Calculated properties

Crystal, Symmetry, System, Functional, Result
InTe2, P-3m1, (10-10)-plane biaxial strain: +1%, EV93, density of states within about 0.2 eV of the Fermi level 0.620 states/eV per atom; mean Fermi velocity 6.705 10⁵ m/s
lithium aluminum selenide (LiAlSe2), Pmm2, -, GGA-PBEsol, volume 23 Å³/atom
MgGaB4, Immm, -, GGA-PBEsol, volume 9 Å³/atom
K3Ag2AuAs2, C2/m, (001)-plane biaxial strain: -2.4%, SCAN+rVV10, calculated smallest direct gap 0.941 eV